First-principles data

- scheelite HfGeO4: DFT-PBE (remark: doubtful: it includes the strain energy of another functional's geometry) formation energy from the elements -2.57 eV/atom
- antifluorite Mg2Sn: DFT (r2SCAN) (remark: doubtful: it includes the strain energy of another functional's geometry) formation energy from the elements -0.26 eV/atom [measured: formation enthalpy = -18.3 kcal/mol, or -0.265 eV/atom (298 K)]